Calculated properties

amorphous indium tantalum oxide (In:Ta = 5:1 in atomic ratio) with interstitial hydrogen, 12 potential electron traps sampled, Fermi level at the conduction band bottom by r2SCAN (remark: a learned potential made the glass; not checked against measurements; single trapped electrons weren't searched, and may be lower in hybrids) -> proportion of sites with a stable charge of +1 100 %
an O vacancy holding one H in amorphous In-Sn-Zn oxide (In:Sn:Zn = 3:1:2), 12 sampled sites that can trap electrons, Fermi level at the conduction band minimum by DD-PBE0 (remark: a learned potential made the glass; not checked against measurements) -> proportion of sites with a stable charge of +1 100 %